DFT results

Se1 Te1 in P1 by r2SCAN+rVV10 (remark: without LO-TO splitting) → highest zone-center phonon 204 cm-1